Within PET-OMat-S (machine-learned potential), CrIrCoPb in #216 is found to have a longitudinal speed of sound in a polycrystal of 3.967 km/s, a transverse speed of sound in a polycrystal of 1.894 km/s and an elastic Debye temperature of 253.4 K.
Sb substituting for Te (site 2 of 6) in HfZrSeTe3 in P3m1 (1 in 18) was studied in PET-MAD-S 1.6 (machine-learned potential) (remark: doubtful: it includes the strain energy of another functional's geometry), where its substitution energy equals 1.58 eV.
Within DFT (PBEsol), the (001) surface of Zr2N in P42/mnm (4.9 Å film) is found to have a density of states within about 0.2 eV of the Fermi level of 0.979 states/eV per atom.
Within HSE06 hybrid DFT, CsRbPdHgI6 in I-4m2 is found to have a theoretical band gap of 1.64 eV.
Within PW91, the Nb_Ti defect in TiSi (titanium monosilicide) in #65 (12.5% Nb) is found to have a density of states within about 0.4 eV of the Fermi level of 0.589 states/eV per atom.
Within DFT-LDA, NbWSe4 in #8 is found to have a density of states within about 0.2 eV of the Fermi level of 0.505 states/eV per atom.
ordered AgI0.25Br0.75 in #221 was studied in vdW-DF2, where its energy of formation equals -0.63 eV/atom.
A (001)-oriented surface of AuO2 (gold dioxide) in #141 (11.8 Å film) was studied in DFT (PBEsol), where its mean distance to the nearest neighbour equals 2.055 Å, its distance between the film's outermost nuclei equals 10.56 Å and its shortest distance between two atoms equals 2.009 Å.
Hf4GeSiN8 in C2/m was studied in SevenNet-l3i5 (machine-learned potential) (remark: doubtful: the cell and its end members may not have kept one structure), where its energy of mixing from Ge5SiN8 and Hf5SiN8 in the R-3m structure equals 65.00 meV/atom.
a (11-20)-oriented GeSiCSn surface in #156 (5.6 Å film) was studied in DFT (PBE), where its work function equals 4.80 eV.
The Sb_Ti defect in ordered Hf0.5Ti0.5O2 in #31 (1 in 4) was studied in r2SCAN meta-GGA, where its net spin moment of the cell equals 1 μB and its largest spin moment on one atom equals 0.245 μB.
Within PBE+D3(BJ), WSTe in #160 is found to have a hole mass (harmonic mean over directions) of 0.767 m_e.